* diffusion of the pair of substitutional S and a vacancy on Si sites along the Σ5 (310)[001] symmetric tilt grain boundary in fluorite CoSi2: r²SCAN (remark: not checked against measurements) segregation energy from the same defect in bulk CoSi2 (negative if bound) -2.47 eV